{"compound": "Zn3CdSTe3", "space_group": "R3m, No. 160", "method": "LDA", "remark": "doubtful: it includes the strain energy of another functional's geometry", "energy relative to the composition-weighted average of Cd4STe3 and Zn4STe3 in their P-43m forms [meV atom⁻¹]": 9.899}